Computed values

Compound, System, Functional, Length of the shortest adsorbate-to-surface N-Rh bond [Å]
NMe3 adsorbed on bare Rh(111), "coverage 1.01 × 10¹⁴ cm⁻², molecular state", rev-vdW-DF2, 2.23